First-principles data

* Al₄SiO₄ in Cmc2₁, No. 36: DFT-r2SCAN magnetic moment 0.00 μB per atom